Formula  Space group  System  Theory  Remark  net spin magnetisation per cell [μ_B]  Highest spin moment of any atom [μ_B]
CdZnS2  Pm, monoclinic  point defect P_S (site 4 of 8), substituted fraction x = 1/16  DFT (PBEsol)  doubtful: the moment doesn't fit the electron count, so bands are partly filled on this k-mesh  0.558  0.131